Sc2RuCu [Fm-3m] by optB86b-vdW → density of states N(E) averaged over approximately E_F ± 0.4 eV 0.548 states/eV per atom
La-Ag-Al compound LaAg2Al2 [I4/mmm, #139] by r2SCAN meta-GGA → density of states N(E) averaged over approximately E_F ± 0.4 eV 0.577 states/eV per atom
ordered ZnSe0.5S0.5 [P4/mmm, #123], 1 + 1 superlattice by r²SCAN+D3(BJ) → density of states N(E) averaged over approximately E_F ± 0.4 eV 0.245 states/eV per atom
Sr-Al-In-Bi compound Sr2AlInBi4 [Pmma, #51], 2 + 2 superlattice by mTASK (remark: doubtful: the k-mesh, or the interpolation on it, may be too coarse) → density of states N(E) averaged over approximately E_F ± 0.4 eV 0.362 states/eV per atom
V-Zn-Ga compound VZnGa2 [I-4m2, #119] by r2SCAN meta-GGA → density of states N(E) averaged over approximately E_F ± 0.4 eV 0.492 states/eV per atom
Ag-Cu-Ni compound Ag2CuNi [Cmmm, #65], 1 + 1 superlattice by PBEsol+SOC → density of states N(E) averaged over approximately E_F ± 0.4 eV 0.680 states/eV per atom
yttrium ruthenium zinc boride Y2RuZnB [P4/mmm, #123] by HISS → density of states N(E) averaged over approximately E_F ± 0.4 eV 0.447 states/eV per atom
Zr6Al2BC [Fm-3m, #225], 1 + 1 superlattice by r2SCAN meta-GGA (remark: doubtful: the average over energy may be far from the value at the Fermi level itself, and can even change the other way) → density of states N(E) averaged over approximately E_F ± 0.4 eV 0.453 states/eV per atom
Zr-Mn-Zn-Cu compound ZrMnZn3Cu [R3m, #160] by AM05 → density of states N(E) averaged over approximately E_F ± 0.4 eV 0.616 states/eV per atom, spin polarization near the Fermi level -82.34 %, largest local magnetic moment (spin contribution) 2.677 μB
iron ruthenium phosphide FeRuP2 [Imm2, #44] by r2SCAN meta-GGA → density of states N(E) averaged over approximately E_F ± 0.4 eV 0.517 states/eV per atom
vanadium indium gallium carbide V4InGaC2 [P-3m1, #164], 2 + 2 superlattice by r2SCAN meta-GGA → density of states N(E) averaged over approximately E_F ± 0.4 eV 0.608 states/eV per atom
ScNbCN [P-3m1, #164], 4 + 4 superlattice by optPBE-vdW → density of states N(E) averaged over approximately E_F ± 0.4 eV 0.304 states/eV per atom
ZnGaPO [Pmc2_1, #26] by revTPSS → density of states N(E) averaged over approximately E_F ± 0.4 eV 0.121 states/eV per atom
nickel molybdenum arsenide NiMoAs2 [P6_3/mmc, #194] by DFT-LDA → density of states N(E) averaged over approximately E_F ± 0.4 eV 0.441 states/eV per atom
TiNbAl2 [P4/mmm], 2 + 2 superlattice by BEEF-vdW → density of states N(E) averaged over approximately E_F ± 0.4 eV 0.705 states/eV per atom, Young's modulus E in the Hill approximation 172.5 GPa, elastic stiffness c11 261.8 GPa, elastic stiffness c12 43.91 GPa, elastic stiffness c13 90.19 GPa, elastic stiffness c33 198.7 GPa
Ta-V-Ir compound TaVIr2 [P4/mmm, #123], 1 + 1 superlattice by TPSS → density of states N(E) averaged over approximately E_F ± 0.4 eV 0.852 states/eV per atom
lutetium nickel antimonide LuNi2Sb [P6_3/mmc, #194] by MS-PBEl → density of states N(E) averaged over approximately E_F ± 0.4 eV 0.575 states/eV per atom
Sr-Co-Ga compound SrCo2Ga [Pmmn, #59] by r2SCAN meta-GGA (remark: doubtful: the average over energy may be far from the value at the Fermi level itself, and can even change the other way) → density of states N(E) averaged over approximately E_F ± 0.4 eV 0.448 states/eV per atom
magnesium cadmium scandium nitride MgCdScN [P2/c, #13], 2 + 2 superlattice by r²SCAN+D3(BJ) → density of states N(E) averaged over approximately E_F ± 0.4 eV 0.576 states/eV per atom
hafnium zirconium nickel silicide HfZrNi4Si4 [Cmmm, #65], 1 + 1 superlattice by DFT-LDA → density of states N(E) averaged over approximately E_F ± 0.4 eV 0.584 states/eV per atom
Hf-Au-In compound Hf2AuIn [I4/mmm, #139] by r2SCAN meta-GGA → density of states N(E) averaged over approximately E_F ± 0.4 eV 0.792 states/eV per atom
Fe-Ru-Rh-Pt compound Fe2RuRhPt2 [P4mm, #99], 1 + 1 superlattice by DFT (PBEsol) (remark: not the ground state) → density of states N(E) averaged over approximately E_F ± 0.4 eV 1.167 states/eV per atom, spin polarization near the Fermi level 7.27 %, largest local magnetic moment (spin contribution) 2.646 μB, E_MAE (easy axis > 0) 0.139 meV per atom, magnetocrystalline anisotropy constant K (K > 0 for an easy axis) 1.693 MJ/m³, orbital part of the moment on the most strongly magnetic element 0.054 μB
barium strontium gold phosphide BaSrAu2P2 [I-4m2, #119], 1 + 1 superlattice by r2SCAN meta-GGA → density of states N(E) averaged over approximately E_F ± 0.4 eV 0.219 states/eV per atom
titanium vanadium molybdenum nitride TiV2MoN2 [Imm2, #44] by SG4 → density of states N(E) averaged over approximately E_F ± 0.4 eV 0.668 states/eV per atom